Simulation summary

With r2SCAN+rVV10, we obtain for strontium and titanium co-doped zinc blende AlN, 8.33 at.% Sr and 8.33 at.% Ti on the cation sublattice (unstressed, disorder represented by a single Al$_{40}$Sr$_{4}$Ti$_{4}$N$_{48}$ quasirandom cell) an effective coordination number of N of 3.7 and a mean bond length of N of 1.907 Å.

With r2SCAN+rVV10, we obtain for cubic rocksalt (B1) GaN with magnesium and germanium substituting 16.7% and 16.7% of the cations, respectively (unstressed, disorder represented by a single Ga$_{32}$Mg$_{8}$Ge$_{8}$N$_{48}$ quasirandom cell) an effective coordination number of N of 5.8 and a mean bond length of N of 2.099 Å.

With r2SCAN+rVV10, we obtain for layered hexagonal (held flat) AlN with Be on 16.7% of the cation sites and Ti on 16.7% of the cation sites (stress-free, one quasi-random Al32Be8Ti8N48 cell) an effective coordination number of N of 4.4 and a mean bond length of N of 1.924 Å.

Calculations on lithium and titanium co-doped zinc blende GaN, 2.08 at.% Li and 4.17 at.% Ti on the cation sublattice (unstressed, disorder represented by a single Ga$_{45}$Ti$_{2}$LiN$_{48}$ quasirandom cell) with r2SCAN+rVV10 yield an effective coordination number of N of 4.0 and a mean bond length of N of 1.945 Å.

With r2SCAN+rVV10, we obtain for beryllium and germanium co-doped zinc blende AlN, 16.7 at.% Be and 16.7 at.% Ge on the cation sublattice (unstressed, disorder represented by a single Al$_{32}$Be$_{8}$Ge$_{8}$N$_{48}$ quasirandom cell) an effective coordination number of N of 4.0 and a mean bond length of N of 1.868 Å.

With r2SCAN+rVV10, we obtain for layered hexagonal (held flat) Al0.75Sc0.25N with Zr on 6.25% of the cation sites and compensating vacancies on 2.08% of the cation sites (clamped to the wurtzite phase's (0001) plane at -2% biaxial strain, one quasi-random Al32Sc12Zr3N48 cell) an effective coordination number of N of 3.2 and a mean bond length of N of 1.863 Å.

With r2SCAN+rVV10, we obtain for lithium and silicon co-doped zinc blende AlN, 8.33 at.% Li and 16.7 at.% Si on the cation sublattice (unstressed, disorder represented by a single Al$_{36}$Si$_{8}$Li$_{4}$N$_{48}$ quasirandom cell) an effective coordination number of N of 3.7 and a mean bond length of N of 1.859 Å.

With r2SCAN+rVV10, we obtain for indium and gadolinium co-doped zinc blende AlN, 4.17 at.% In and 4.17 at.% Gd on the cation sublattice (unstressed, disorder represented by a single Al$_{44}$In$_{2}$Gd$_{2}$N$_{48}$ quasirandom cell) an effective coordination number of N of 3.9 and a mean bond length of N of 1.906 Å.

Calculations on layered hexagonal phase of AlN containing zinc at 12.5% and tungsten at 4.17% of the cation sites, constrained to stay flat (unstressed, disorder represented by a single Al$_{40}$Zn$_{6}$W$_{2}$N$_{48}$ quasirandom cell) with r2SCAN+rVV10 yield an effective coordination number of N of 4.4 and a mean bond length of N of 1.951 Å.

Calculations on cubic rocksalt (B1) GaN with lithium and phosphorus substituting 8.33% and 8.33% of the cations, respectively (unstressed, disorder represented by a single Ga$_{40}$Li$_{4}$P$_{4}$N$_{48}$ quasirandom cell) with r2SCAN+rVV10 yield an effective coordination number of N of 4.7 and a mean bond length of N of 2.011 Å.